Simulation summary

formula & system & theory & remark & QCC C_Q for Zn-67 [MHz] \\
\hline
low-density non-crystalline InGaZnO4 (mass density 5.53 g/cm³) & Zn atom (bonded to 4 O at 1.87 to 2.15 Å), quenched structure 7, no defects & r²SCAN with semicore states & such values missed their lab check; a learned potential made the glass & -32.5 \\